DD-r2SCAN gives Sb(Ge)–Va(Ge) in alpha-Ge (net spin moment: 1 μB for charge 0, 2 μB for charge -1) (remark: the spin is unsure; depends on the cell's size; from an extrapolated curve; such barriers missed their lab check, and real ones can be far lower) a classical barrier for electron capture at charge state 0 (configuration-coordinate diagram) of 1.45 eV.

HISS predicts that the point defect Ge(N) in wurtzite GaN (space group P6₃mc) (total magnetization (μB): 1 for q = +4, 2 for q = +3, metastable minimum for q = +4) (remark: it has rearranged away from the named sites; one charge is never the lowest (negative U); the same atoms are lower as another defect; the spin is unsure; a lower electronic state was found; one vibration describes it poorly; such barriers missed their lab check, and real ones can be far lower) has a classical activation energy for hole capture at charge +3, from the CC diagram of 0.08 eV.

HISS gives the point defect Ge(N) in β-Si₃N₄ (on N bonded to 3 Si at 1.73 Å on average, magnetization 0 μB per cell at charge +3 and 1 μB per cell at charge +2, not the lowest-energy form at charge +3) (remark: a lower electronic state was found; one charge is never the lowest (negative U); one vibration describes it poorly; such barriers missed their lab check, and real ones can be far lower) a classical activation energy for hole capture at charge +2, from the CC diagram of 0.27 eV and a Marcus activation energy for hole capture by the defect in charge state +2 of 0.20 eV.

DD-r2SCAN gives the point defect Co(Si) in 4H-SiC (Si(h) site, total magnetization 4 μ_B (q = -1) and 3 μ_B (q = -2)) (remark: the spin is unsure; such barriers missed their lab check, and real ones can be far lower) a classical barrier for electron capture at charge state -1 (configuration-coordinate diagram) of 1.52 eV and a Marcus electron-capture barrier, q = -1 of 1.40 eV.